First-principles data

HfMoO5 [C2], at 8 GPa; HSE06@PBE; calculated energy band gap: 3.8 eV